At the r2SCAN level, monoclinic Sc5Se5S2 [No. 12] shows a worst-axis ρ0λ of 194 ×10⁻¹⁶ Ω m².
At the HSE06 level, monoclinic Cs2Ce2O5 [No. 12] shows a calculated VBM–CBM gap of 3.82 eV.
At the r2SCAN level, tetragonal CaCo4P2 [No. 136] shows a real permittivity ε′ at 633 nm of -3.5 and an optical dielectric constant (imaginary part, 633 nm) of 20.
At the r2SCAN level, FrLiZnS2 [I-4m2] shows a first-neighbor distance r(Li–S) of 2.41 Å, a first-neighbor distance r(Zn–S) of 2.41 Å and a first-neighbor distance r(Fr–S) of 3.70 Å.
According to r2SCAN, orthorhombic Ag7AuF12 [No. 71] has a first-neighbor distance r(Au–F) of 1.96 Å and a first-neighbor distance r(Ag–F) of 2.08 Å.
At the r2SCAN level, La2Ni2Cu3 [C2/m] shows a principal component of the electric field gradient at the lanthanum site of -6.19 ×10²¹ V/m², a La-site field-gradient asymmetry parameter of 0.34, a magnitude of e²qQ/h at the La site of 30.8 MHz, a highest zero-field quadrupole resonance frequency of the La nuclei of 6.53 MHz, a principal component of the electric field gradient at the nickel site of 4.92 ×10²¹ V/m² and a Ni-site field-gradient asymmetry parameter of 0.29.
According to r²SCAN+U, monoclinic KMnPO3F3 [No. 14] has an E_VBM − E_VBM(opposite spin) of 1.13 eV and a width of the fully spin-polarized energy window above the CBM of 2.02 eV.
At the r²SCAN+rVV10 level, orthorhombic KLiThS3 [No. 63] shows a barycentre of the filled part of the S 3p band referenced to the valence band edge Ev of -1.18 eV.
According to r2SCAN, orthorhombic Ag5PS4Br2 [No. 38] has a calculated lowest direct bandgap of 2.01 eV.
At the r²SCAN+U level, orthorhombic ZnNiHfO4 [No. 74] shows a Ni-projected spin moment magnitude from a calculation with spin-orbit coupling of 1.69 Bohr magnetons.
At the r²SCAN+rVV10 level, monoclinic KNaAgCl3 [No. 11] shows an effective mass of electrons along the crystallographic b axis of 0.49 m_0, a me* (14° from [100]) of 0.71 m_0 and an electron effective mass at 14° from c* of 0.81 m_0.
According to r2SCAN, LuCu6O8 [Fm-3m] has an ε2^inter(3 eV) of 4.3 and an ε2^inter(5 eV) of 2.6.